First-principles data

HSE06 predicts that an O vacancy with added N near the interface of amorphous Al2O3 on ZnO(11-20) (0.5 Å from interface 1 on the amorphous Al2O3 side) (remark: one site in one model; a lower structure may be missing; the defect moves or rebonds away from this site; includes a wider rearrangement of the stack; not checked against measurements) has a binding energy (positive if bound) relative to a free N atom (Fermi level at the VBM of ZnO) of 3.13 eV.
r²SCAN gives a regular Si-Si bond site with nitrogen added near the interface between SiO2 and a (001)-oriented Si substrate (model 2) (d_int = 1.9 Å (in Si, from interface #1)) (remark: one site in one model; the defect moves or rebonds away from this site; not checked against measurements) a binding energy (positive if bound) relative to a free N atom (charge +1 before and after) of 7.90 eV, a binding energy (positive if bound) relative to a free N atom (Fermi level at the VBM of Si) of 6.34 eV and a binding energy (positive if bound) relative to a free N atom (Fermi level at mid-gap of Si) of 5.96 eV.
r²SCAN predicts that oxygen-vacancy–nitrogen complex near the interface of an amorphous HfO2 film on amorphous SiO2 (0.8 Å from interface 1 on the amorphous SiO2 side) (remark: one site in one model; not checked against measurements) has a binding energy (positive if bound) relative to a free N atom (charge 0 before and after) of 5.23 eV, a binding energy (positive if bound) relative to a free N atom (Fermi level at mid-gap of amorphous HfO2) of 6.41 eV and a binding energy (positive if bound) relative to a free N atom (Fermi level at the CBM of amorphous HfO2) of 8.63 eV.
HISS gives oxygen-vacancy–nitrogen complex near the interface of an amorphous HfO2 film on amorphous In2O3 (1.0 Å from interface 1 on the amorphous HfO2 side) (remark: one site in one model; a lower structure may be missing; the defect moves or rebonds away from this site; includes a wider rearrangement of the stack; not checked against measurements) a binding energy (positive if bound) relative to a free N atom (Fermi level at the VBM of amorphous In2O3) of 8.49 eV and a binding energy (positive if bound) relative to a free N atom (Fermi level at mid-gap of amorphous In2O3) of 4.05 eV.
HISS predicts that an N-containing O vacancy near the Al2O3 interface with the 4H-SiC(0001) face (a-Al2O3, 0.8 Å from interface 1 with the Si-terminated (0001) face of 4H-SiC) (remark: one site in one model; a lower structure may be missing; not checked against measurements) has a binding energy (positive if bound) relative to a free N atom (Fermi level at the VBM of 4H-SiC) of 2.72 eV.
HISS gives oxygen-vacancy–nitrogen complex near the interface of an amorphous HfO2 film on amorphous InGa3Zn2O8 (0.2 Å from interface 1 on the amorphous HfO2 side) (remark: one site in one model; includes a wider rearrangement of the stack; a lower structure may be missing; not checked against measurements) a binding energy (positive if bound) relative to a free N atom (Fermi level at the VBM of amorphous InGa3Zn2O8) of 11.32 eV and a binding energy (positive if bound) relative to a free N atom (Fermi level at mid-gap of amorphous InGa3Zn2O8) of 5.61 eV.
HISS predicts that oxygen-vacancy–nitrogen complex near the interface of an amorphous Al2O3 film on amorphous InGa3Zn2O8 (5.2 Å from interface 1 on the amorphous Al2O3 side) (remark: one site in one model; a lower structure may be missing; the defect moves or rebonds away from this site; includes a wider rearrangement of the stack; not checked against measurements) has a binding energy (positive if bound) relative to a free N atom (Fermi level at the VBM of amorphous InGa3Zn2O8) of 8.80 eV and a binding energy (positive if bound) relative to a free N atom (Fermi level at mid-gap of amorphous InGa3Zn2O8) of 3.08 eV.
HISS gives an O vacancy with added N near the interface of SiO2 on GaN(1-100) (0.7 Å into the amorphous SiO2 from interface 1) (remark: one site in one model; the defect moves or rebonds away from this site; includes a wider rearrangement of the stack; not checked against measurements) a binding energy (positive if bound) relative to a free N atom (charge +2 before and after) of 3.32 eV, a binding energy (positive if bound) relative to a free N atom (charge +1 before and after) of 3.34 eV, a binding energy (positive if bound) relative to a free N atom (Fermi level at the VBM of GaN) of 3.32 eV and a binding energy (positive if bound) relative to a free N atom (Fermi level at mid-gap of GaN) of 4.62 eV.